Simulation summary

formula  space group  theory  result
GaMoO3  C2/c  r2SCAN+U  free path beyond which half of the heat is carried at 300 K by the Boltzmann equation in r2SCAN+U 106.4 nm; share of the heat-carrying phonons' scattering that is by four-phonon collisions at 300 K by the Boltzmann equation in r2SCAN+U 9.6 %
AgHgSbSe2  P21/m  HSE06  calculated band gap 0.42 eV
CaC4O4  I4/mcm  HSE06 with spin-orbit coupling  excess of the least direct gap over the band gap by HSE06 with spin-orbit coupling 0.33 eV; narrowing of HSE06's band gap by spin-orbit coupling 0.00 eV
Na2MnSiO4  Pc  r2SCAN  net magnetic moment 0.00 μB/atom